Relaxed structures from a DFT study of the etch step (*O)SiF3 + HF(g) + H2O(g) → *OH + H2O(g) + SiF4(g) (HF breaking the last Si-O back bond, with H2O as the proton's relay; once the site has reacted with 2 HF) on amorphous SiO2 with 1.4 free OH per nm²

They can include metastable forms, forms that only their symmetry keeps from distorting, and reference structures, such as a clean host or a free molecule. Many lattices were held, and may come from another functional. Learned potentials proposed many of the starting structures, and made any amorphous part.

A slab (4 F, 12 H, 58 O and 29 Si atoms), relaxed in r2SCAN+rVV10 with the first 34 atoms held:
103
Lattice="12.0481 0 0 -0.1842 12.0409 0 0 0 27.5" pbc="T T F"
H 6.495 8.504 6
H 1.397 2.37 6.221
H 5.891 4.253 6.189
H 11.44 11.547 6.235
O 0.269 11.591 6.618
O 0.771 2.226 6.933
O 8.161 3.645 7.092
H 10.633 4.226 7.212
Si 6.606 3.958 7.436
Si 6.571 8.685 7.449
Si 0.771 0.764 7.654
O 7.192 10.182 7.743
H 2.94 4.14 7.884
Si 9.444 3.98 8.027
O 5.941 2.668 8.148
O 7.549 7.546 8.092
O 5.076 8.57 8.086
O 2.237 0.405 8.21
O 6.488 5.182 8.481
O 9.145 0.083 8.704
O 11.695 0.874 8.784
O 9.067 5.368 8.81
O 3.884 10.753 8.875
O 9.703 2.679 8.951
Si 7.654 6.183 8.968
Si 7.948 10.878 9
Si 3.326 0.06 9.347
Si 10.2 1.178 9.301
Si 4.285 9.267 9.312
O 8.806 9.659 9.647
O 2.968 8.441 9.835
O 6.863 11.426 10.101
O 5.329 9.28 10.562
O 2.308 11.819 10.685
Si 2.947 4.278 9.36
O 2.973 5.876 9.494
Si 5.336 2.517 9.64
O 4.48 1.15 9.653
O 4.325 3.713 10.002
O 1.731 3.61 10.234
O 7.335 6.461 10.518
Si 2.851 7.028 10.592
O 6.574 2.633 10.686
O 10.315 1.032 10.899
Si 9.244 9.505 11.222
O 1.414 6.808 11.321
O 4.151 7.036 11.578
O 10.737 10.01 11.552
O 9.091 3.165 11.735
O 9.04 7.996 11.749
Si 7.128 11.54 11.678
Si 1.314 3.281 11.785
Si 7.605 2.541 11.915
O 11.755 3.062 11.87
Si 5.027 8.381 11.915
Si 10.398 2.2 12.028
Si 7.729 7.068 11.964
O 7.884 0.951 12.149
O 8.217 10.436 12.055
Si 2.067 0.267 12.184
O 2.077 1.913 12.264
O 6.46 7.942 12.502
O 0.368 11.833 12.505
O 5.846 11.392 12.637
O 1.662 4.604 12.711
Si 1.204 6.183 12.81
O 4.117 9.248 12.914
Si 11.393 10.635 12.913
O 8.12 5.941 13.048
H 7.584 5.142 13.146
O 6.994 3.188 13.277
O 2.904 11.623 13.262
O 10.303 1.501 13.469
O 11.757 6.254 13.469
O 0.278 9.442 13.526
O 2.032 7.267 13.719
O 10.194 11.144 13.898
Si 3.606 10.334 13.988
Si 6.091 11.695 14.236
Si 9.377 0.427 14.358
Si 1.314 8.569 14.431
O 7.714 11.429 14.541
O 5.954 1.183 14.625
Si 7.017 2.406 14.738
O 2.498 9.569 14.919
O 4.904 10.789 14.89
O 8.473 1.753 14.998
Si 11.384 6.699 15.007
O 9.882 7.323 15.03
F 7.327 7.829 15.318
O 0.359 7.854 15.545
H 8.26 10.339 15.488
H 11.19 4.578 15.685
O 6.515 3.376 15.909
F 8.212 5.53 15.932
Si 8.571 7.078 15.896
O 10.05 0.223 16.042
O 11.477 5.434 16.014
H 6.978 4.207 16.055
F 8.797 9.956 16.215
H 9.733 11.309 16.302
H 9.539 0.789 16.643
F 8.754 7.463 17.404

A slab (3 F, 9 H, 57 O and 29 Si atoms), relaxed in r2SCAN+rVV10 with the first 34 atoms held:
98
Lattice="12.0481 0 0 -0.1842 12.0409 0 0 0 27.5" pbc="T T F"
H 6.495 8.504 6
H 1.397 2.37 6.221
H 5.891 4.253 6.189
H 11.44 11.547 6.235
O 0.269 11.591 6.618
O 0.771 2.226 6.933
O 8.161 3.645 7.092
H 10.633 4.226 7.212
Si 6.606 3.958 7.436
Si 6.571 8.685 7.449
Si 0.771 0.764 7.654
O 7.192 10.182 7.743
H 2.94 4.14 7.884
Si 9.444 3.98 8.027
O 5.941 2.668 8.148
O 7.549 7.546 8.092
O 5.076 8.57 8.086
O 2.237 0.405 8.21
O 6.488 5.182 8.481
O 9.145 0.083 8.704
O 11.695 0.874 8.784
O 9.067 5.368 8.81
O 3.884 10.753 8.875
O 9.703 2.679 8.951
Si 7.654 6.183 8.968
Si 7.948 10.878 9
Si 3.326 0.06 9.347
Si 10.2 1.178 9.301
Si 4.285 9.267 9.312
O 8.806 9.659 9.647
O 2.968 8.441 9.835
O 6.863 11.426 10.101
O 5.329 9.28 10.562
O 2.308 11.819 10.685
Si 2.937 4.28 9.357
O 2.957 5.878 9.492
O 4.481 1.153 9.654
Si 5.335 2.524 9.653
O 4.317 3.72 9.995
O 1.722 3.608 10.231
O 7.339 6.445 10.521
Si 2.841 7.029 10.592
O 6.523 2.663 10.77
O 10.343 1.026 10.883
Si 9.209 9.513 11.243
O 1.406 6.81 11.326
O 4.139 7.036 11.579
O 9.088 3.181 11.652
O 9.037 7.991 11.74
O 10.661 10.068 11.681
Si 7.082 11.545 11.679
Si 1.314 3.284 11.785
Si 7.626 2.533 11.941
O 11.751 3.073 11.883
Si 5.025 8.374 11.912
Si 10.387 2.22 11.975
Si 7.731 7.057 11.965
O 7.918 0.938 12.093
O 8.135 10.402 12.055
Si 2.06 0.264 12.187
O 2.069 1.911 12.259
O 6.452 7.915 12.493
O 0.361 11.838 12.544
O 5.78 11.516 12.624
O 1.676 4.605 12.706
Si 1.213 6.182 12.818
O 4.139 9.258 12.916
Si 11.393 10.659 13.018
O 8.138 5.946 13.061
H 7.609 5.149 13.196
O 2.893 11.618 13.262
O 10.194 1.466 13.371
O 7.205 3.092 13.412
O 11.775 6.236 13.491
O 0.274 9.451 13.586
O 2.042 7.277 13.712
Si 3.618 10.342 13.988
O 10.261 11.197 14.112
Si 9.281 0.355 14.209
Si 6.098 11.727 14.239
O 7.715 11.429 14.368
Si 1.334 8.564 14.46
O 6.072 1.197 14.777
Si 7.238 2.328 14.894
O 2.523 9.565 14.926
O 4.907 10.824 14.88
Si 11.38 6.713 15.015
O 9.914 7.412 14.953
F 7.479 8.304 15.091
O 8.658 1.557 15.198
O 0.394 7.825 15.568
H 11.044 4.62 15.77
Si 8.577 7.458 15.811
O 6.857 3.371 16.041
H 7.275 4.235 16.107
O 11.378 5.475 16.052
F 7.999 6.006 16.067
F 8.822 8.086 17.225

A slab (4 F, 12 H, 58 O and 29 Si atoms), relaxed in r2SCAN+rVV10 with the first 34 atoms held:
103
Lattice="12.0481 0 0 -0.1842 12.0409 0 0 0 27.5" pbc="T T F"
H 6.495 8.504 6
H 1.397 2.37 6.221
H 5.891 4.253 6.189
H 11.44 11.547 6.235
O 0.269 11.591 6.618
O 0.771 2.226 6.933
O 8.161 3.645 7.092
H 10.633 4.226 7.212
Si 6.606 3.958 7.436
Si 6.571 8.685 7.449
Si 0.771 0.764 7.654
O 7.192 10.182 7.743
H 2.94 4.14 7.884
Si 9.444 3.98 8.027
O 5.941 2.668 8.148
O 7.549 7.546 8.092
O 5.076 8.57 8.086
O 2.237 0.405 8.21
O 6.488 5.182 8.481
O 9.145 0.083 8.704
O 11.695 0.874 8.784
O 9.067 5.368 8.81
O 3.884 10.753 8.875
O 9.703 2.679 8.951
Si 7.654 6.183 8.968
Si 7.948 10.878 9
Si 3.326 0.06 9.347
Si 10.2 1.178 9.301
Si 4.285 9.267 9.312
O 8.806 9.659 9.647
O 2.968 8.441 9.835
O 6.863 11.426 10.101
O 5.329 9.28 10.562
O 2.308 11.819 10.685
Si 2.923 4.275 9.364
O 2.951 5.873 9.499
Si 5.33 2.524 9.643
O 4.483 1.149 9.652
O 4.303 3.709 9.997
O 1.704 3.613 10.244
O 7.34 6.46 10.513
Si 2.847 7.029 10.596
O 6.561 2.678 10.695
O 10.297 1.058 10.897
Si 9.256 9.533 11.22
O 1.413 6.823 11.334
O 4.16 7.032 11.568
O 10.747 10.02 11.57
O 9.05 8.01 11.725
Si 7.124 11.551 11.681
O 9.062 3.208 11.808
Si 1.284 3.279 11.797
Si 7.562 2.543 11.95
O 11.724 3.059 11.898
Si 7.739 7.095 11.93
Si 5.034 8.372 11.915
O 7.896 0.964 12.083
Si 10.366 2.192 12.058
O 8.215 10.439 12.051
Si 2.075 0.264 12.19
O 2.06 1.913 12.264
H 8.607 5.109 12.547
O 6.469 7.903 12.524
O 0.383 11.821 12.524
O 1.619 4.611 12.716
O 5.849 11.428 12.651
Si 1.192 6.194 12.821
O 8.128 5.861 12.941
O 4.137 9.242 12.914
Si 11.412 10.622 12.945
O 6.946 3.111 13.323
O 2.925 11.62 13.259
O 10.261 1.435 13.459
O 11.739 6.319 13.47
O 0.312 9.42 13.526
O 2.055 7.25 13.729
Si 3.64 10.338 13.989
O 10.234 11.099 13.961
Si 6.131 11.689 14.263
Si 9.352 0.378 14.395
H 8.108 5.675 14.392
Si 1.357 8.563 14.437
O 7.745 11.449 14.49
O 5.964 1.15 14.735
Si 7.028 2.38 14.804
O 9.923 7.695 14.87
O 2.533 9.567 14.92
O 4.938 10.764 14.891
Si 11.314 6.831 14.976
O 8.495 1.742 15.05
F 8.183 5.525 15.364
F 7.506 8.512 15.354
O 0.408 7.847 15.563
H 6.987 4.265 15.946
O 6.568 3.393 15.959
H 10.221 5.229 16.035
O 11.112 5.596 15.988
Si 8.924 8.281 15.963
O 10.073 0.229 16.061
H 9.961 11.328 16.32
F 9.451 9.685 16.507
H 9.525 0.728 16.687
F 8.815 7.415 17.264

A slab (3 F, 9 H, 57 O and 29 Si atoms), relaxed in r2SCAN+rVV10 with the first 34 atoms held:
98
Lattice="12.0481 0 0 -0.1842 12.0409 0 0 0 27.5" pbc="T T F"
H 6.495 8.504 6
H 1.397 2.37 6.221
H 5.891 4.253 6.189
H 11.44 11.547 6.235
O 0.269 11.591 6.618
O 0.771 2.226 6.933
O 8.161 3.645 7.092
H 10.633 4.226 7.212
Si 6.606 3.958 7.436
Si 6.571 8.685 7.449
Si 0.771 0.764 7.654
O 7.192 10.182 7.743
H 2.94 4.14 7.884
Si 9.444 3.98 8.027
O 5.941 2.668 8.148
O 7.549 7.546 8.092
O 5.076 8.57 8.086
O 2.237 0.405 8.21
O 6.488 5.182 8.481
O 9.145 0.083 8.704
O 11.695 0.874 8.784
O 9.067 5.368 8.81
O 3.884 10.753 8.875
O 9.703 2.679 8.951
Si 7.654 6.183 8.968
Si 7.948 10.878 9
Si 3.326 0.06 9.347
Si 10.2 1.178 9.301
Si 4.285 9.267 9.312
O 8.806 9.659 9.647
O 2.968 8.441 9.835
O 6.863 11.426 10.101
O 5.329 9.28 10.562
O 2.308 11.819 10.685
Si 2.931 4.275 9.359
O 2.943 5.873 9.495
O 4.483 1.153 9.656
Si 5.339 2.526 9.659
O 4.313 3.718 9.993
O 1.716 3.598 10.232
O 7.343 6.457 10.514
Si 2.841 7.028 10.593
O 6.521 2.673 10.785
O 10.346 1.048 10.883
Si 9.208 9.514 11.241
O 1.41 6.81 11.338
O 4.146 7.03 11.571
O 9.081 3.209 11.716
O 9.043 7.988 11.726
O 10.657 10.075 11.685
Si 7.086 11.549 11.68
Si 1.315 3.276 11.789
O 11.749 3.076 11.908
Si 5.03 8.368 11.91
O 7.949 0.934 12.044
Si 10.382 2.22 11.996
Si 7.611 2.523 11.972
Si 7.727 7.063 11.959
O 8.122 10.387 12.052
Si 2.066 0.257 12.19
O 2.068 1.903 12.264
O 6.456 7.913 12.504
O 0.369 11.827 12.55
O 5.792 11.548 12.639
O 1.695 4.596 12.703
H 8.649 5.217 12.799
Si 1.228 6.169 12.827
O 4.138 9.252 12.906
O 8.025 5.91 13.048
Si 11.404 10.646 13.022
O 2.904 11.613 13.263
O 10.19 1.443 13.379
O 7.193 2.991 13.46
O 11.793 6.205 13.514
O 0.28 9.428 13.575
O 2.053 7.262 13.726
Si 3.625 10.332 13.986
O 10.287 11.177 14.134
Si 9.303 0.328 14.238
Si 6.115 11.71 14.26
O 7.735 11.409 14.351
Si 1.339 8.554 14.459
O 6.103 1.144 14.887
O 2.525 9.559 14.921
O 4.921 10.79 14.876
Si 7.271 2.282 14.951
O 9.924 7.231 15.021
F 7.61 8.394 15.028
Si 11.436 6.65 15.061
O 8.696 1.505 15.251
O 0.401 7.823 15.574
Si 8.584 7.477 15.836
H 11.106 4.598 15.948
H 7.113 4.292 15.951
O 6.973 3.352 16.098
O 11.58 5.42 16.094
F 7.846 6.116 16.145
F 8.868 8.161 17.216
